DFT results

At the HSE06 level, rock-salt cadmium sulphide shows a calculated bandgap of 1.2 eV. As measured, CdS (β) has a band gap of 2.5 eV (single crystal).